Li4CaCdGe2 (space group R-3m)
functional: DFT (PBE)
atomic volume: 18 Å^3/atom

Ga2AlP3 (space group I-4m2)
functional: DFT (PBE)
bulk modulus K: 78 GPa

molybdenum ditelluride (MoTe2), nanosheet, +1.5% biaxial strain in its plane
functional: PET-MAD-S 1.6 (machine-learned potential)
strain energy: 5.039 meV per atom
average in-plane stress (tensile positive): 1.410 N/m

SiSbAsO7 (space group P63), +0.8% biaxial strain in the (11-20) plane
functional: DFT (PBE)
electron band mass: 0.50 m_0

Cu2NiSn (space group Amm2), +2% biaxial strain in the (001) plane, other dimensions held
functional: DFT (PBEsol)
density of states N(E) averaged over approximately EF ± 0.2 eV: 0.450 states/eV per atom
strain energy: 10.04 meV per atom
avg. in-plane stress (+ = tension): 5.974 GPa

zinc-blende SiGe (space group F-43m), +1% uniaxial strain along [111]
functional: DFT-LDA
atomic volume: 21 Å^3/atom

CoNi2Cu3 (space group Pmmm), -2% uniaxial strain along [010]
functional: EAM (force field)
atomic volume: 11 Å^3/atom

Ta2VN3 (space group P-6, #174)
functional: MACE-MPA-0 (machine-learned potential)
single-crystal elastic constant C44: 76.49 GPa
Poisson's ratio (Hill): 0.372
longitudinal sound speed in the polycrystalline material: 5.276 km s⁻¹
vt (polycrystal): 2.382 km s⁻¹
elastic-constant Debye temperature TD: 365.4 K